| formula | symmetry | case | method | lowest optical phonon at the zone centre (negative if imaginary) [cm⁻¹] |
|---|---|---|---|---|
| FePdNi3 | No. 63 | - | PET-OMat-S (machine-learned potential) | 104.4 |
| Rb3ReO4 | No. 44 | - | MACE-MPA-0+D3(BJ) (machine-learned potential) | -57.44 |
| MoCu8 | I4/mmm | - | SevenNet-0 (machine-learned potential) | -41.87 |
| In2ZnTe2 | No. 11 | - | PET-OMAD-S (machine-learned potential) | 28.56 |
| Mg3Pt2Cd2 | No. 166 | - | HSE06 hybrid DFT | 49.85 |
| Mn6PtAl | No. 200 | - | MACE-MPA-0 (machine-learned potential) | 104.0 |
| BaGa2SnO6 | P4/mmm | - | MACE-MPA-0 (machine-learned potential) | -170.2 |
| CdZnSeTe | No. 160 | same cell size and shape as MgZnSeTe | PET-MAD-S 1.6 (machine-learned potential) | 36.69 |